First-principles data

With derived from the RPA on a second structure type (on r2SCAN's orbitals), we obtain for MgPo in F-43m (type: rock salt) a magnitude of the RPA total-energy difference relative to the rocksalt (B1) phase of 45 meV per atom.